When Ti-O bond scission by aqueous HF2⁻ in Ti(OSiH3)2(OH)-OSiH3 (a model cluster for Ti silicate) (plus 3 explicit H2O, etchant conc. 1 M, route beginning with attachment of the incoming group to the metal) is calculated with ωB97M-V/C-PCM//B3LYP-D4 (remark: this method missed its lab check; includes the metal's uptake of water; the metal may hold too few waters; forms with a further bridge, which can be much lower, were left out), the ΔG of INT3 vs. separated reactants (bond intact, new ligand other than H2O on the metal, 25 °C) is -28.9 kJ/mol and the ΔG(separated reactants → product complex) at 25 °C is -32.8 kJ/mol.
When adsorbed CO on bare Re(0001) (not dissociated, surface concentration 0.95E14 cm-2) is calculated with vdW-DF2 (remark: the same calculation in r2SCAN+rVV10 missed its lab check), the adsorption energy, defined as E(adsorbate/surface) − E(surface) − E(free adsorbate) is -1.22 eV.
We ran PBEsol on a freestanding [0001]-oriented nanowire, 1.34 nm in diameter, of cobalt (Co) (P63/mmc, hexagonal) (54 atoms/cell, 300 K, I ∥ wire axis) (remark: not checked against measurements; a lower magnetic state may have been missed; the k-mesh may miscount a channel) and found that its ballistic Landauer conductance is 17.7 G₀, its conductance per unit cross-section in the ballistic limit is 0.973 ×10¹⁵ S/m², its ballistic conductance per area normalized to the bulk value is 0.702, its bulk-normalized conductivity (CRTA, same τ as bulk) is 0.655 and its G↑/(G↑ + G↓) in the ballistic limit (↑ = majority spin) is 36 %.
We ran PBEsol (partly with r²SCAN force constants) + T-matrix and Boltzmann transport on an arsenic-for-silicon substitution in β-silicon nitride (q = -3, As relaxed into a vacancy–As_i-like complex, phonon–electron scattering omitted, n_def = 1 × 10^20 cm^-3) (remark: the same calculation in r2SCAN missed its lab check on dopants that give free carriers; the defect's scattering is probably a little low; this method makes the pure crystal's conductivity far too high) and found that its ⟨τph-def⁻¹⟩ at 2 THz is 5.3 ns⁻¹, its ⟨τph-def⁻¹⟩ at 3 THz is 140 ns⁻¹, its ⟨τph-def⁻¹⟩ at 4 THz is 130 ns⁻¹, its ⟨τph-def⁻¹⟩ at 6 THz is 220 ns⁻¹, its ⟨τph-def⁻¹⟩ at 8 THz is 240 ns⁻¹ and its ⟨τph-def⁻¹⟩ at 12 THz is 200 ns⁻¹.
When vacancy-mediated migration of rhenium in molybdenum monocarbide (MoC) (P-6m2, hexagonal) (on the Mo sublattice, in a pair with one Mo vacancy) is calculated with r²SCAN (remark: a structure wasn't relaxed in its final electronic state), the net Bader charge of the Re atom in the transition state is 1.00 e, the Re magnetic moment at the saddle point is 0.64 Bohr magnetons, the relaxation volume at the saddle point is 1.7 Å^3 and the minimum Re-C distance at the transition state is 1.93 Å.
When the addition RuOF4(g) + N2H4(g) → Ru(NH2NH)(OH)F4(g) is calculated with ωB97M-V//ωB97X-D3(BJ) (remark: not checked against measurements; spin-contaminated), the enthalpy of reaction at 298 K is -200.5 kJ/mol, the ΔGr at 1 bar and 100 °C is -148.7 kJ/mol, the ΔGr at 1 bar and 200 °C is -135.2 kJ/mol, the ΔGr at 1 bar and 300 °C is -122.2 kJ/mol and the ΔGr at 1 bar and 400 °C is -109.6 kJ/mol.
When an O atom (in C5H5MgO3; bonded to C and O; accepting an H bond from O; one of 2 alike) of the adsorbed product of the step O-Mg(C5H5)* + O3 → O-Mg(C5H5O3)* (earlier: MgCp2 binds at O-H and loses Cp as CpH) on low-cristobalite SiO2 (101) facet terminated by single silanols at 4.9/nm² (surface coverage 0.61 nm⁻²) is calculated with r²SCAN+rVV10 (remark: the product may have lower forms), the bonded O–C distance is 1.46 Å, the O–O bond length is 1.48 Å, the length of the hydrogen bond accepted from oxygen, measured between H and the acceptor is 1.79 Å and the vertical offset Δz from the highest non-H atom of the pre-adsorption surface is 1.5 Å.
We ran HSE06//r²SCAN+rVV10 on F-covered Si(111) at 10.4 F atoms/nm², starting from the clean (2×2) reconstruction with adatoms and rest atoms (periodic surface cell, 1.53 nm² in area) (remark: a rebuilt layer, which a real surface needn't reach; r2SCAN+rVV10 missed its lab check on level shifts) and found that its modification-induced vacuum level shift, measured against the potential deep inside the slab is 1.74 eV.
When a subsurface F interstitial at the Rh(211) stepped surface (least strongly bound atom of the F adlayer (5.6 nm⁻², 4 per cell), lowest-energy site at a depth of 2.15 to 4.3 Å, other adatoms remaining on the surface) is calculated with rev-vdW-DF2, the vibrational wavenumber of F in the frozen host (lowest of its three modes) is 379 cm⁻¹, the vibrational wavenumber of F in the frozen host (intermediate mode of three) is 395 cm⁻¹ and the frozen-host frequency of the hardest of the three vibrational modes of the fluorine atom is 457 cm⁻¹.
We ran RPBE//rev-vdW-DF2 on the reaction Al(N(CH3)2)2(MeCp)* → Al(N(CH3)2)(MeCp)* + N(CH3)2* on Al-terminated D023-ZrAl3(110) (remark: this method puts whole depositions too far uphill) and found that its surface reaction energy ΔE, each adsorbate in its own cell is -0.97 eV.
When the reaction AsH3(g) → AsH2* + H* (dissociative adsorption; AsH2 goes to the Ga atom and H to the As atom) at two bonded surface atoms (bare Ga and bare As) on bare In0.5Ga0.5As(110) (slab model with a 1.46 nm² lateral cell) is calculated with r²SCAN+rVV10 (remark: one random arrangement of the alloy), the d(As-Ga) of the new bond, product is 2.43 Å and the d(H-As) of the new bond, product is 1.55 Å.
We ran ωB97M-V//ωB97X-D3(BJ) on gaseous Pt(OH)(acac)⁻ (anion of: (acetylacetonato)(hydroxo)platinum) and found that its ground-state 2S + 1 value is 2.